Task: estimate the MVS result for monoclinic CsLiCd3O4 (#8).
Answer: calculated widest gap in the density of states around E_F 1.738 eV and calculated occupied-unoccupied gap 1.738 eV